| Formula | Symmetry | Case | Theory | Remark | Result |
|---|---|---|---|---|---|
| B-Ta$_2$O$_5$ | - | point defect Cr$_\text{i}$, μ$_i$ = μ$_i$(pure element) for every species | HSE06 | a lower state may be missing; an unsure finite-size correction; a hybrid suits this metal reservoir poorly; not checked against measurements | formation energy (charge +6, Fermi level at VBM) -12.89 eV |
| AlIn$_3$As$_4$ | P$\bar{4}$3m | point defect N$_\text{i}$, ordered phase of the alloy, optimal growth conditions for incorporation, N chemical potential -2.13 eV relative to its elemental reference | r²SCAN+rVV10 with HSE06 band edges + a polaron self-interaction correction | a lower state may be missing; not checked against measurements | formation energy (charge 0, Fermi level at VBM) 4.38 eV; defect formation energy at mid-gap 4.38 eV |
| monoclinic HfO$_2$ | P2$_1$/c | point defect Ar$_\text{i}$, optimal growth conditions for doping, Ar at 0 eV on a chemical-potential scale where the pure element is 0 | r²SCAN with HSE06 band edges | a lower state may be missing; not checked against measurements | formation energy (charge +2, Fermi level at VBM) 3.78 eV; formation energy (charge +1, Fermi level at VBM) 5.50 eV; formation energy (charge 0, Fermi level at VBM) 6.80 eV; formation energy (charge -1, Fermi level at VBM) 12.09 eV; defect formation energy at mid-gap 6.80 eV |
| cuprite Cu$_2$O | - | point defect C$_\text{O}$, μ_C = 0 eV and μ_O = 0 eV, referenced to the elements | r²SCAN with HSE06 band edges | not checked against measurements | formation energy (charge +2, Fermi level at VBM) 3.88 eV; formation energy (charge +1, Fermi level at VBM) 4.26 eV; formation energy (charge 0, Fermi level at VBM) 4.79 eV; formation energy (charge -1, Fermi level at VBM) 6.05 eV; formation energy (charge -2, Fermi level at VBM) 7.99 eV; defect formation energy at mid-gap 4.79 eV |
| Al$_7$ScN$_8$ | Cm | point defect B$_\text{i}$, ordered phase of the alloy, optimal growth conditions for incorporation, B chemical potential -0.37 eV relative to its elemental reference | r²SCAN with HSE06 band edges | a lower state may be missing; the host itself is unstable; the chemical potentials are unsure; not checked against measurements | formation energy (charge +2, Fermi level at VBM) -2.29 eV; formation energy (charge +1, Fermi level at VBM) 0.80 eV; formation energy (charge 0, Fermi level at VBM) 5.26 eV; formation energy (charge -1, Fermi level at VBM) 9.62 eV; formation energy (charge -2, Fermi level at VBM) 14.27 eV; defect formation energy at mid-gap 3.06 eV |
| 2H-WSe$_2$ | - | point defect Zr$_\text{W}$, growth conditions chosen to minimise the dopant's formation energy, chemical potentials of -2.88 eV (Zr) and 0 eV (W) referenced to the elements | r²SCAN+rVV10 with HSE06 band edges | a lower state may be missing; the defect may not keep this charge in a larger cell; not checked against measurements | formation energy (charge +1, Fermi level at VBM) 1.88 eV |
| alpha-Al$_2$O$_3$ | - | point defect Hf$_\text{Al}$, growth conditions chosen to minimise the dopant's formation energy, chemical potentials of -0.85 eV (Hf) and -0.35 eV (Al) referenced to the elements | r²SCAN with HSE06 band edges | not checked against measurements | formation energy (charge +1, Fermi level at VBM) -2.85 eV; formation energy (charge 0, Fermi level at VBM) 4.03 eV; formation energy (charge -1, Fermi level at VBM) 11.65 eV; formation energy (charge -2, Fermi level at VBM) 19.72 eV; formation energy (charge -3, Fermi level at VBM) 27.86 eV; defect formation energy at mid-gap 1.21 eV |
| 2H-WS2 | P63/mmc | Mg on W's site, in the growth that favours it most, with chemical potentials relative to the elements of -3.38 eV for Mg and -2.71 eV for W | r²SCAN+rVV10 with HSE06 band edges | the defect may not keep this charge in a larger cell; not checked against measurements | formation energy (charge +1, Fermi level at VBM) 4.13 eV |
| 3C-SiC | F-43m | La on Si's site, in the growth that favours it most, with chemical potentials relative to the elements of -1.03 eV for La and -0.58 eV for Si | r²SCAN with HSE06 band edges | not converged with the cell's size; not checked against measurements | formation energy (charge 0, Fermi level at VBM) 6.72 eV; formation energy (charge -1, Fermi level at VBM) 8.24 eV; defect formation energy at mid-gap 6.72 eV |
| rhombohedral NbLiO$_3$ | R3c | point defect Si$_\text{O}$, μ$_i$ = μ$_i$(pure element) for every species | HSE06 | not checked against measurements | formation energy (charge +4, Fermi level at VBM) -9.43 eV; formation energy (charge +2, Fermi level at VBM) -0.82 eV; formation energy (charge +1, Fermi level at VBM) 3.52 eV; formation energy (charge -1, Fermi level at VBM) 12.96 eV; formation energy (charge -2, Fermi level at VBM) 17.95 eV |
| zinc-blende GeSi | F-43m | Sr on Si's site, in the growth that favours it most, with chemical potentials relative to the elements of -1.68 eV for Sr and 0 eV for Si | r²SCAN with HSE06 band edges | not converged with the cell's size; not checked against measurements | formation energy (charge +1, Fermi level at VBM) 3.94 eV; formation energy (charge 0, Fermi level at VBM) 4.21 eV; formation energy (charge -1, Fermi level at VBM) 4.87 eV; formation energy (charge -2, Fermi level at VBM) 5.77 eV; defect formation energy at mid-gap 4.21 eV |
| B4C | Cm | interstitial Ti, in the growth that favours it most, with chemical potentials relative to the elements of -3.05 eV for Ti | r²SCAN with HSE06 band edges | a lower state may be missing; not checked against measurements | formation energy (charge +2, Fermi level at VBM) 4.43 eV; formation energy (charge +1, Fermi level at VBM) 5.86 eV; formation energy (charge 0, Fermi level at VBM) 7.95 eV; formation energy (charge -1, Fermi level at VBM) 10.53 eV; formation energy (charge -2, Fermi level at VBM) 13.96 eV; formation energy (charge -3, Fermi level at VBM) 17.96 eV |
| zinc-blende AlAs | - | point defect Mn$_\text{Al}$, growth conditions chosen to minimise the dopant's formation energy, chemical potentials of -0.51 eV (Mn) and -0.73 eV (Al) referenced to the elements | r²SCAN with HSE06 band edges | the defect may not keep this charge in a larger cell; not checked against measurements | formation energy (charge -2, Fermi level at VBM) 4.78 eV |
| ceria (CeO$_2$) | Fm$\bar{3}$m | point defect Zn$_\text{Ce}$, growth conditions chosen to minimise the dopant's formation energy, chemical potentials of -2.18 eV (Zn) and -8.97 eV (Ce) referenced to the elements | r²SCAN with HSE06 band edges | not checked against measurements | formation energy (charge -2, Fermi level at VBM) 7.01 eV; defect formation energy at mid-gap 3.38 eV |
| wurtzite ZnO | P63mc | interstitial Co, in the growth that favours it most, with chemical potentials relative to the elements of 0 eV for Co | r²SCAN with HSE06 band edges | a lower state may be missing; an unsure finite-size correction; not checked against measurements | formation energy (charge +3, Fermi level at VBM) -1.20 eV |
| Al$_7$InN$_8$ | Cm | point defect Nb$_\text{In}$, ordered alloy, μ(Nb) = -2.58 eV, μ(In) = 0 eV, with μ = 0 for each pure element | r²SCAN with HSE06 band edges | not checked against measurements | formation energy (charge +2, Fermi level at VBM) -3.56 eV; formation energy (charge +1, Fermi level at VBM) -0.61 eV; formation energy (charge 0, Fermi level at VBM) 3.06 eV; defect formation energy at mid-gap 0.97 eV |
| alpha-Ga$_2$O$_3$ | - | point defect Gd$_\text{Ga}$, growth conditions chosen to minimise the dopant's formation energy, chemical potentials of -4.96 eV (Gd) and -0.17 eV (Ga) referenced to the elements | r²SCAN with HSE06 band edges + a polaron self-interaction correction | the guest's 4f shell is frozen; not checked against measurements | formation energy (charge +1, Fermi level at VBM) 1.33 eV |
| ZrHfO$_4$ | P2$_1$ | point defect As$_\text{i}$, ordered compound, μ$_i$ set to the pure elements | HSE06 | a lower state may be missing; the guest may have taken a host atom's site; not checked against measurements | formation energy (charge -3, Fermi level at VBM) 18.69 eV |
| zinc-blende GaSb | - | point defect Te$_\text{Sb}$, growth conditions chosen to minimise the dopant's formation energy, chemical potentials of -0.83 eV (Te) and -0.42 eV (Sb) referenced to the elements | r²SCAN+rVV10 with HSE06 band edges | an unsure finite-size correction; not checked against measurements | formation energy (charge +1, Fermi level at VBM) 0.05 eV; defect formation energy at mid-gap 0.49 eV |
| sinoite (Si$_2$ON$_2$) | - | point defect Cu$_\text{Si}$, μ$_i$ = μ$_i$(pure element) for every species | HSE06 | not checked against measurements | formation energy (charge -3, Fermi level at VBM) 18.76 eV |
| cubic Y$_2$O$_3$ | Ia$\bar{3}$ | point defect Be$_\text{Y}$, at the 8a Wyckoff position, CN = 6 (O), d$_{avg}$ = 2.28 Å, growth conditions most favourable for incorporation, Δμ(Be) = -4.85 eV, Δμ(Y) = -8.04 eV, zero = pure element | r²SCAN with HSE06 band edges | not checked against measurements | formation energy (charge +3, Fermi level at VBM) 1.11 eV; formation energy (charge +2, Fermi level at VBM) 1.84 eV; formation energy (charge -1, Fermi level at VBM) 5.13 eV; defect formation energy at mid-gap 2.31 eV |
| ZrO2 | P42/nmc | B on O's site, in the growth that favours it most, with chemical potentials relative to the elements of -1.35 eV for B and -5.34 eV for O | r²SCAN with HSE06 band edges | not checked against measurements | formation energy (charge -2, Fermi level at VBM) 13.85 eV; formation energy (charge -3, Fermi level at VBM) 17.59 eV |
| rhombohedral Bi2Te3 | R-3m | C on Bi's site, in the growth that favours it most, with chemical potentials relative to the elements of 0 eV for C and -0.67 eV for Bi | r²SCAN+rVV10 with HSE06 band edges | the defect may not keep this charge in a larger cell; not checked against measurements | formation energy (charge +2, Fermi level at VBM) 4.46 eV |
| α-AlF3 | R-3c | interstitial C, in the growth that favours it most, with chemical potentials relative to the elements of 0 eV for C | r²SCAN with HSE06 band edges | a lower state may be missing; the guest may have taken a host atom's site; an unsure finite-size correction; not checked against measurements | formation energy (charge +4, Fermi level at VBM) -6.43 eV |